Simulation summary

Task: estimate the HSE result for the Si–vacancy complex (Si_{N}–V_{N}) in β-Si3N4 in P6_3/m, #176 (at N sites with 3 Si neighbors (average 1.73 Å) and 3 Si neighbors (average 1.74 Å), spin moment 0 μB in the +2 charge state and 1 μB in the +1 charge state, with the +2 charge state in a metastable structure) (remark: such values missed their lab check).
Answer: Franck–Condon shift dFC in charge state +2, from the geometry of charge state +1 1.01 eV, mean number of phonons emitted (Huang–Rhys factor) on relaxing in charge state +2 from the charge +1 geometry 23, energy of the effective phonon mode at charge +2, 1D configuration coordinate for the +2/+1 transition 37 meV, Franck–Condon shift dFC in charge state +1, from the geometry of charge state +2 1.12 eV, mean number of phonons emitted (Huang–Rhys factor) on relaxing in charge state +1 from the charge +2 geometry 23 and energy of the effective phonon mode at charge +1, 1D configuration coordinate for the +2/+1 transition 43 meV

Task: estimate the RPBE//r2SCAN+rVV10 result for the reaction In* + 3 F* + HI(g) → In vacancy + InF2I(g) + HF(g) at a top In atom (originally bonded to 6 F) on InF3(01-12) surface (simulation cell with a 1.17 nm² cross-section parallel to the surface) (remark: r2SCAN+rVV10 missed its lab check on which materials etch).
Answer: overall reaction energy per atom removed 2.35 eV

Task: estimate the RPBE result for an isolated Cu adatom on Ru(0001) under 3% biaxial tensile strain (remark: the same calculation in r2SCAN+rVV10 missed its lab check on metal adatoms).
Answer: adatom binding energy relative to the free atom (negative = bound) -2.821 eV

Task: estimate the r2SCAN with HSE06 band edges result for Si at an interstitial site in ordered Hf0.5Zr0.5O2 in Cmmm, #65 (remark: a lower state may be missing).
Answer: no-phonon line energy for hole trapping by the defect in charge state -2 4.02 eV, lattice reorganization energy λ (h⁺ capture, initial q = -2) 0.90 eV, average phonon energy for hole capture in charge state -2 63 meV, lower bound on the Huang–Rhys factor S for hole capture in charge state -2 14.2, classical hole capture barrier (q = -2) 2.71 eV and FWHM at 300 K of the luminescence from hole capture by a centre of charge -2 0.61 eV

Q: What does ωB97M-V//r2SCAN+rVV10 give for the reaction O-H* + MoO2Cl2 → O-MoO2Cl* + HCl (first ligand exchange) on wurtzite-phase ZnO(0001) ALD starting surface with 5.6 bridging hydroxyls (OH) per nm² (cell cross-section 1.08 nm² parallel to the surface) (remark: r2SCAN+rVV10 missed its lab check on barriers; a higher saddle may lie on the way; the polar slab has an unscreened field)?
A: The ETS relative to separated reactants is -1.50 eV and the backward barrier from the adsorbed products is 0.31 eV.

Q: What does rev-vdW-DF2 give for cyclo[CH(SiI)CHCHCHCH] adsorbed on Ru/Si-terminated CsCl-type RuSi(110) (remark: this method missed its lab check)?
A: The ΔEf [HI(g)/SiH4(g)/CH4(g)/H2(g) reference] is 3.03 eV.

Task: estimate the rev-vdW-DF2//r2SCAN+rVV10 result for the reaction PH3(g) → PH2* + H* (dissociative adsorption; PH2 goes to the Ga atom and H to the As atom) at two top atoms that surface each other across a trough (bare Ga and bare As) on clean GaAs (110) facet (cell cross-section 1.35 nm² parallel to the surface) (remark: r2SCAN+rVV10 missed its lab check on barriers).
Answer: activation energy from the adsorbed state 0.63 eV, ETS relative to separated reactants -0.03 eV and activation energy for the back reaction 0.13 eV

Task: estimate the rev-vdW-DF2//r2SCAN+rVV10 result for the reaction F(g) → F(surface) on F adsorbed on clean Ge(100)-p(2×2) with tilted dimers, 9.4 atoms/nm² (simulation cell with a 1.28 nm² cross-section parallel to the surface) (remark: r2SCAN+rVV10 missed its lab check on metals; a rebuilt layer, which a real surface needn't reach).
Answer: mean reaction energy between zero coverage and this coverage -4.55 eV

Task: estimate the BEEF-vdW on rev-vdW-DF2 geometries result for an ordered monolayer of the thiol C12H10S (R-SH → RS* + ½ H2, R = biphenyl-4-yl) on adsorbate-free TiN(100) (packing density 4.48 molecules/nm², 2 per supercell) (remark: this kind of calculation missed its lab check; such changes were mostly too negative).
Answer: WF shift vs. uncoated substrate 0.80 eV

Q: What does optB88-vdW//rev-vdW-DF2 give for an atomic Ir overlayer on Si-terminated IrSi(011), with axes b < a < c (1.57 nm² of surface per periodic cell) (remark: not checked against measurements; at best metastable in rev-vdW-DF2; lies above a mixture of thinner and denser layers in rev-vdW-DF2; may be far too high, as forms that rebuild the surface were set aside)?
A: The E_f per adsorbate at 15.3 nm⁻² (average, referenced to bulk Ir) is 0.54 eV.

Q: What does r2SCAN with HSE06 band edges give for N on P's site in zinc-blende BP in F-43m (in the growth that favours it most, with chemical potentials relative to the elements of -1.78 eV for N and 0 eV for P) (remark: not checked against measurements)?
A: The formation energy in the 0 charge state with the Fermi level at the valence band maximum is 3.20 eV and the formation energy with the Fermi level at midgap is 3.20 eV.

Task: estimate the HSE06-D3(BJ)//r2SCAN+rVV10 result for the etch step (*Si)2(*SiH)SiH + I(g) → (*Si)2(*SiH)Si• + HI(g) (I• taking H) on H-terminated Si(100)-(2×1) (one H per dimer atom) (computational cell spanning 1.18 nm² in the surface plane) (remark: its k-points omit Γ, so the gap may be too wide).
Answer: theoretical electronic band gap of the thin slab prior to the step, with surface states included 2.12 eV, HOMO level of the slab before the etch step (E_vac = 0) -5.50 eV, vacuum-aligned LUMO level of the starting slab -3.38 eV, theoretical E_LUMO − E_HOMO of the reacted thin slab (surface states counted, any gas product removed) 1.47 eV, position of the slab's highest occupied electronic level after the step and loss of any gaseous product (vacuum level set to zero) -5.30 eV and E_LUMO of the reacted slab (E_vac = 0, any gas product removed) -3.83 eV

Q: What does PBEsol on HSE06 geometries give for the N–Si complex (N_{O}–Si_{Hf}) in monoclinic HfO2 in P2_1/c, #14 (charge 0, spin 1/2, on the O site with 4 Hf at a mean 2.20 Å, about C1 symmetry, nucleus: O with 1 Si at 1.65 Å and 2 Hf at 2.07 to 2.16 Å, 2.65 Å from the atom with the most spin) (remark: this charge is never the stable one)?
A: The Fermi contact hyperfine coupling a_iso of ¹⁷O is -4.18 MHz, the ¹⁷O anisotropic hfi parameter (A∥ − a)/2 is -3.62 MHz, the ¹⁷O quadrupole coupling constant is -2.32 MHz and the net spin within the atom's Voronoi cell is 0.021 electrons.

Q: What does r2SCAN+rVV10 give for ZrO2:Zn (Pca2₁, 9.38% cation-site substitution, 4.69% of O sites vacant for charge balance) (no applied stress, one SQS realization with cell contents Zr29Zn3O61) (remark: not checked against measurements)?
A: The a is 5.243 Å, the lattice parameter b is 5.049 Å and the unit-cell dimension along the c axis is 5.109 Å.

Q: What does LC-ωPBE-D3(BJ)/SMD//B3LYP-D4 give for the aqueous cleavage of the Si-O bond of Si(OH)2-O in the ring Si(OH)2O(Si(OH)2O)3 (a cluster model of SiO2) by acid hydrolysis with H3O⁺ (3 further explicit waters, etchant at 1 mol/L, associative path) (remark: this method missed its lab check; probably too high, as the hydronium must stay beside the bond)?
A: The Δ‡G at 25 °C (greatest increase from the reactants or any preceding local minimum) is 87.9 kJ/mol and the log10(k_Eyring/s⁻¹) per bond at 25 °C with 1 mol/L etchant is -2.6.

Task: estimate the r2SCAN+rVV10//rev-vdW-DF2 result for the dissociation of adsorbed SiCl2 into adsorbed SiCl and Cl on Ni/Si-terminated NiSi(111) at a preadsorbed Si coverage of 13.0 nm⁻² (1.16 nm² of surface per periodic cell) (remark: not checked against measurements).
Answer: reaction energy E_rxn, non-interacting separate adsorbates -0.27 eV

Q: What does LAK on r2SCAN geometries give for a Zn atom (neighbours O at 1.95, 1.99, 2.04 and 2.44 Å; nearest metal Zn at 2.97 Å; 1.84 Å from the defect) at an O vacancy (charge +1; the missing O was bonded to 4 Zn; nearest metals Zn at 1.8 Å, Zn at 1.8 Å, Zn at 1.9 Å, Zn at 2.1 Å and Ga at 3.4 Å) in a-InGaZnO (In:Ga:Zn = 5:1:6) (remark: not checked against measurements; a learned potential made the glass; it may ionize in a larger cell; the isotropic part lacks core polarization; this form is never the stable one in HSE06)?
A: The isotropic ⁶⁷Zn hyperfine coupling constant is 137 MHz, the zinc-67 principal hyperfine parameter A of smallest magnitude is 129 MHz, the principal value of A(⁶⁷Zn) with the second-largest magnitude is 130 MHz and the largest-magnitude principal value of the ⁶⁷Zn hyperfine tensor is 151 MHz.

Q: What does transition-state theory on r2SCAN+rVV10 give for the reaction SiHCl3(g) → SiHCl2* + Cl* (dissociative adsorption; the two halves go to the two atoms of one dimer) at whichever two nearby dimer atoms give the lowest path (bare Ge and bare Ge) on clean Si(001)-2×1 with its top two layers of Ge (cell cross-section 2.36 nm² parallel to the surface) (remark: this method missed its lab check on barriers)?
A: The log10 k (s⁻¹) for barrier crossing from the adsorbed state, 800 °C is 9.8 and the log10 k (s⁻¹) for barrier crossing from the adsorbed state, 1000 °C is 10.1.

Q: What does RPBE//rev-vdW-DF2 give for SiCl3CH3 on Si-terminated NbSi2(10-12) (remark: the same calculation in rev-vdW-DF2 missed its lab check)?
A: The chemisorption or physisorption energy (negative if bound) is 0.20 eV and the ΔEf [CH4(g)/SiH4(g)/HCl(g)/H2(g) reference] is -1.76 eV.

Task: estimate the PBE0-D3(BJ)//ωB97X-D3(BJ) result for the gas-phase dissociative ionization e⁻ + IrS → Ir + S⁺ + 2 e⁻ (remark: not checked against measurements; includes a large, rough spin-orbit shift).
Answer: thermodynamic threshold energy at 0 K 14.61 eV

Q: What does r2SCAN-D4//ωB97X-D3(BJ) give for the gas-phase insertion SiH2I2 + SiCl2 → SiHCl2SiHI2?
A: The enthalpy of reaction at 298 K is -157.7 kJ/mol.

Task: estimate the scalar-relativistic r2SCAN result for a free pair of neutral hydrogen and helium atoms (lowest electronic state found, unrestricted calculation).
Answer: excess of α over β electrons at an interatomic distance of 1.2 Å 1, excess of α over β electrons at an interatomic distance of 1.3 Å 1, excess of α over β electrons at an interatomic distance of 1.4 Å 1, excess of α over β electrons at an interatomic distance of 1.5 Å 1, excess of α over β electrons at an interatomic distance of 1.6 Å 1 and excess of α over β electrons at an interatomic distance of 1.8 Å 1

Q: What does rev-vdW-DF2 give for hydrogen transfer to the surface (C2H5* → C2H4* + H*) on θ-CuAl2(001) with Al termination and an initial N adatom density of 10.9 nm⁻² (1.46 nm² of surface per periodic cell) (remark: not checked against measurements; the surface itself rearranges; may include a further rebuilding of the surface)?
A: The reaction energy E_rxn, non-interacting separate adsorbates is 1.02 eV.

Q: What does PBEsol (partly with r2SCAN force constants) + T-matrix and Boltzmann transport give for I replacing C in 4H-SiC in P6_3mc, #186 (4H polytype, C(h) site, q = +3, no phonon-carrier scattering, defect concentration 1×10²⁰ cm⁻³, directionally averaged) (remark: the same calculation in r2SCAN missed its lab check on dopants that give free carriers; the defect's scattering is probably a little low; from a small supercell, whose images affect the defect strongly)?
A: The lattice thermal conductivity (T = 300 K, boundary mean free path Λb = 20 nm) is 22.9 W/mK, the lattice thermal conductivity (T = 300 K, boundary mean free path Λb = 100 nm) is 45.2 W/mK and the lattice thermal conductivity (T = 300 K, boundary mean free path Λb = 1000 nm) is 69.8 W/mK.

Task: estimate the r2SCAN+rVV10 result for Hf0.5Zr0.5O2:Sc (Pca2₁, 18.8% cation-site substitution, 4.69% of O sites vacant for charge balance) (zero external stress, one Hf13Zr13Sc6O61 SQS supercell, one domain, index 1 for the long axis and 3 for the polar axis, pointing along P relative to fluorite) (remark: not checked against measurements; the polar phase is strongly distorted; a more distorted form of the stress-free polar phase is lower; functionals disagree widely).
Answer: clamped-film piezoelectric coefficient d33,f along c 0.38 pm/V

Q: What does HSE give for a Si vacancy in hafnon (HfSiO4) (charge -3, spin 1/2, about Cs symmetry, nucleus: Hf with 8 O at 1.97 to 2.42 Å, 2.13 Å from the atom with the most spin) (remark: this charge is never the stable one)?
A: The net spin within the atom's Voronoi cell is -0.006 electrons and the d-projected spin magnetization within the atom's PAW sphere is -0.007 electrons.

Q: What does HSE give for the Ga–O complex (Ga_{Zn}–O_{i}) in InGaZnO4 in P2/m, #10 (Ga and Zn ordered in rows, charge 0, spin 1/2, about C1 symmetry, nucleus: O with 2 Ga at 1.81 to 1.91 Å and 1 Zn at 2.13 Å, 2.09 Å from the atom with the most spin) (remark: this charge is never the stable one)?
A: The atomic p spin population ρp (PAW sphere) is 0.337 electrons.

Task: estimate the LAK + Boltzmann transport with a constant relaxation time result for ThCr2Si2-type SrPd2Sb2 in I4/mmm, #139 (cell and coordinates from the r²SCAN meta-GGA) (remark: the same calculation in r2SCAN missed its lab check on Hall coefficients for a constant mean free path).
Answer: ordinary RH at 295 K (H ∥ a, low-field limit, negative if electron-like) 1.18 ×10⁻¹⁰ m³/C, ordinary part of the weak-field Hall coefficient at 295 K for H//c (RH < 0 if electron-like) -0.732 ×10⁻¹⁰ m³/C and orientationally averaged weak-field ordinary Hall coefficient at 295 K 0.545 ×10⁻¹⁰ m³/C

Task: estimate the PBE0-D3(BJ)/SMD//B3LYP-D4 result for the aqueous reaction CH3C(O)OOH + H16OSi10 (SMILES O[SiH]1[SiH]2[SiH2][SiH]3[SiH2][SiH]([SiH2]2)[SiH2][SiH]1[SiH2]3) → CH3COOH + H16O2Si10 (SMILES O[SiH]1O[SiH]2[SiH2][SiH]3[SiH2][SiH]([SiH2]2)[SiH2][SiH]1[SiH2]3) (undissociated molecules at 1 mol/L in pure water, no explicit solvent) (remark: checked against only a few measurements).
Answer: ΔG_rxn at 25 °C -473.2 kJ/mol

Task: estimate the LAK on r2SCAN geometries result for a Ga atom (bonded to 4 O at 1.81 to 1.92 Å) in amorphous Ga2O3 (defect-free, melt-quenched sample 3) (remark: such values missed their lab check; a learned potential made the glass).
Answer: ⁷¹Ga quadrupolar coupling constant C_Q -19.8 MHz

Task: estimate the transition-state theory on r2SCAN+rVV10 result for the reaction O-H* + Hf(NMe2)4 → O-Hf(NMe2)3* + HNMe2 (Hf(NMe2)4 = tetrakis(dimethylamido)hafnium) at a full inhibitor layer of acetic acid (bound by AcOH + OH* → C2H3O2* + H2O; 3.8 per nm²), less one molecule per cell, on amorphous-like RuO2 layer on Ru(0001) with 3.8 surface OH per nm² (modelling Ru's native oxide) (at a gas pressure of 10 Pa, in a 1.57 nm² simulation cell) (remark: not checked against measurements; from a constrained structure, not a true saddle; one patch of a glass that a learned potential made; other bonds change too; the reference layer relaxed to a lower form; with estimated vibrations).
Answer: log kb (base 10, backward reaction, s⁻¹) at 250 °C 12.4 and log10 of the reactive uptake coefficient at 250 °C 0.0

Q: What does GGA-PBEsol give for Sc/W co-substituted anatase TiO2 with 2 Sc and 1 W on the Ti sublattice per 8 f.u. (stress-free, lowest-energy arrangement identified) (remark: the same calculation in r2SCAN+rVV10 missed its lab check; these methods wrongly put other TiO2 phases below rutile)?
A: The energy relative to rutile is -47.2 meV per formula unit.